When the SiF(NH2)2 + F⁻ channel of DEA to gaseous SiF2(NH2)2 is calculated with CCSD(T)//ωB97X-D3(BJ) (remark: not checked against measurements), the 0 K thermochemical threshold energy is 3.78 eV.
We ran rev-vdW-DF2 on the band of the O-H stretch of hydrogen-bonded OH bonded to two Hf (one mode per cell) at the reacting site after the step OH* + EtSH → SEt* + H2O on hydroxylated monoclinic HfO2(-111), with 2.3 terminal OH and 2.3 bridging OH per nm² (1.3 nm² cell) (remark: the product may have lower forms) and found that its average length of the stretching bonds is 1.005 Å.
We ran rev-vdW-DF2 on a parallel-stacked SnSe2 (top)/ZrSe2 (bottom) bilayer in the AbC AbC configuration (sites lettered from the bottom, anions in capitals, strained to a common lattice) (remark: not checked against measurements) and found that its out-of-plane potential difference (top minus bottom, in vacuum) is -45.3 mV, its interlayer shear mode frequency in the rigid-layer approximation is 16.5 1/cm and its rigid-layer breathing mode frequency is 30.7 1/cm.
We ran r²SCAN+rVV10 on a lone Ru adatom on the Co-alloyed Mo(110) surface, with Co in 25% of top-layer sites (remark: this method missed its lab check on metal adatoms; the added element's arrangement is assumed) and found that its adsorption energy relative to the free atom (negative = bound) is -6.119 eV.
We ran rev-vdW-DF2 on solid Ti(C7H9N)Br4 (C7H9N has SMILES Cc1cccc(C)n1) (molecular crystal, space group C2, 2 formula units per primitive cell) (remark: this method missed its lab check on differences between like compounds; probably too high, as the crystal has no thermal expansion or disorder) and found that its molar entropy of sublimation at T = 298 K and p = 1 bar is 210 J/(mol K).
When a substitutional Al_Ti defect in an o-Hf0.5Zr0.5O2 stack with TiN(111) contacts on both sides and 5.6×10¹⁴ cm⁻² of additional O (in the electrode's outer plane at interface 1, at a site bonded to 3 N + 3 O, 6.3×10¹³ per cm²) is calculated with r2SCAN meta-GGA (remark: one site in one model; the oxide holds a little charge at the Fermi level; only its sign was checked against measurements), the ΔSBH for electrons (positive = increase in effective work function) is -0.04 eV.
When the reaction O2* → 2 O* on Si-terminated TaSi2(10-12) is calculated with optB88-vdW//rev-vdW-DF2 (remark: the same calculation in rev-vdW-DF2 missed its lab check; it probably has a faster way to split; no saddle, as the path falls straight to the products; a reactant or product has no intact minimum), the apparent barrier along the proposed path, referenced to the gas-phase reactant is -2.98 eV.
We ran r2SCAN meta-GGA on an O2_i molecule in a-In-Ga-Zn-O at an In:Ga:Zn atomic ratio of 1:2:1 (mean over sites beside voids) (remark: a learned potential made the glass; not checked against measurements, and a related check on crystals missed) and found that its transition level ε(0/2-) measured down from the CBM is 0.46 eV, its transition level ε(0/1-) measured down from the CBM is 0.59 eV and its transition level ε(1-/2-) measured down from the CBM is 0.33 eV.
We ran HSE06 (relaxed in HSE06) on amorphous indium gallium zinc oxide (In:Ga:Zn = 2:1:3 in atomic ratio) with interstitial hydrogen (Fermi level at the conduction band minimum, against ½H2) (remark: a learned potential made the glass; not checked against measurements; some of its traps are shallow in r2SCAN, and may ionise in a larger cell) and found that its site-to-site standard deviation of the formation energy in charge state -1 is 0.43 eV.
We ran HSE06 hybrid DFT on Au on Si's site next to N on Si's site in diamond cubic Si in Fd-3m (charge +1, spin 1/2, about C1 symmetry, nucleus: Si with 4 Si at 2.35 to 2.39 Å, 5.97 Å from the atom with the most spin) and found that its N↑ − N↓ in the atom's Voronoi cell is 0.021 electrons, its s-projected spin magnetization within the atom's PAW sphere is 0.001 electrons, its p-projected spin magnetization within the atom's PAW sphere is 0.008 electrons and its d-projected spin magnetization within the atom's PAW sphere is 0.001 electrons.
When 3C-SiC:As (F-43m, [As] = 1.5×10²¹ cm⁻³, 3.12% of Si sites) (periodic array of neutral dopants, at the undoped r2SCAN lattice, no spin-orbit coupling) is calculated with LAK on r²SCAN geometries (remark: not checked against measurements), the Fermi energy measured from the bottom of the conduction band in the dopant-free host with as many added electrons and a uniform neutralizing background is 0.631 eV.
When an O atom (bonded to 1 In, 1 Ga and 2 Zn; 2.94 Å from the defect) at an O vacancy holding one H (charge +1; as H on metal; the missing O was bonded to 1 In, 1 Ga and 1 Zn; nearest metals Ga at 1.8 Å, In at 2.1 Å, Zn at 2.4 Å, In at 3.2 Å and Zn at 3.3 Å) in amorphous 4:2:3 indium-gallium-zinc oxide is calculated with LAK on r²SCAN geometries (remark: such values missed their lab check; a learned potential made the glass; the sign means little, as η is near 1), the electric quadrupole coupling constant C_Q of the O-17 nucleus is 2.36 MHz.
We ran RPBE on CaF2 (calcium difluoride) in Fm-3m, cubic (fluorite-type structure, in shear on (001) along [100], other stresses relaxed) and found that its true shear stress τ at γ = 1.4% is 0.32 GPa, its true shear stress τ at γ = 3.5% is 0.80 GPa, its true shear stress τ at γ = 7% is 1.59 GPa, its true shear stress τ at γ = 10.5% is 2.36 GPa, its true shear stress τ at γ = 14% is 3.11 GPa and its true shear stress τ at γ = 17.5% is 3.82 GPa.
We ran ωB97X-D3(BJ) on the gas-phase ligand exchange Cu(Me-amd) + SiH3N(CH3)2 → Cu(N(CH3)2) + SiH3N(C(CH3)(NCH3))(CH3) (Me-amd: N,N'-dimethylacetamidinate) and found that its ΔS_rxn at 298 K and 1 bar is -7.8 J/(mol K) and its ZPE correction to ΔH_rxn is 1.2 kJ mol⁻¹.
We ran r2SCAN meta-GGA on an O atom (bonded to 3 In; to 3 In and 1 Zn without the defect; 3.18 Å from the defect) at interstitial H (charge -1; as a hydroxyl; nearest metals Ga at 2.5 Å, In at 2.7 Å, Zn at 3.0 Å, In at 3.4 Å and In at 3.5 Å) in amorphous InGaZnO4 (cooled at 270 K/ps) (remark: not checked against measurements; a learned potential made the glass; it may ionize in a larger cell; metals trap two of the electrons, and in HSE06 such forms are almost never as stable as charge +1; without the cell's charged background, about 0.2 eV higher per unit of positive charge; with the core hole its sign may differ) and found that its ΔEB(O 1s, initial state) with respect to the pristine-film O average is -0.55 eV and its change in the atom's initial-state O 1s binding energy on introducing the defect is -0.85 eV.
When C2H5(ads) → CH3CH(ads) + H(ads) on TiSi(210) (Si termination, b < c < a setting) is calculated with harmonic transition-state theory on RPBE//rev-vdW-DF2 (remark: the barrier may be too low, as DFT didn't follow the whole path), the log₁₀ of the forward rate constant kf (s⁻¹) at 200 °C is 4.0, the log₁₀ of the forward rate constant kf (s⁻¹) at 300 °C is 5.5, the log₁₀ of the forward rate constant kf (s⁻¹) at 400 °C is 6.5 and the lg(k_rev/s⁻¹) at 300 °C, site-normalised, unit coverages is 5.8.